Computed values

DFT-r2SCAN predicts that PbZn3SSe3 (space group P3m1) has an E_f of -0.71 eV atom⁻¹.